First-principles data

low-density amorphous InGaZnO₄ (5.53 g/cm³), In atom (neighbours O at 2.06, 2.10, 2.10, 2.14, 2.20 and 2.56 Å; nearest metal Ga at 3.10 Å; 2.64 Å from the defect) at interstitial H (charge +1; as a hydroxyl; nearest metals In at 2.6 Å, In at 2.6 Å, Ga at 2.8 Å, Zn at 3.1 Å and In at 3.1 Å) / r2SCAN meta-GGA (remark: not checked against measurements; a learned potential made the glass; includes a lasting rearrangement of the glass; without the cell's charged background, about 0.2 eV higher per unit of positive charge; with the core hole its sign may differ) / initial-state chemical shift of the In 1s binding energy from its mean in the defect-free film: -0.38 eV / initial-state In 1s core-level shift (CLS) from the same atom's binding energy in the pristine structure: -0.33 eV
low quartz (silica), phosphorus–vacancy complex (P_{Si}–v_{O}), net magnetization 0 μB (q = +3), 1 μB (q = +2), metastable geometry for q = +3 / DD-r2SCAN (remark: the pair isn't bound at some charges; an unsure charge correction) / (3+/2+) defect level above the top of the valence band: 1.81 eV / (3+/2+) defect level below the bottom of the conduction band: 8.77 eV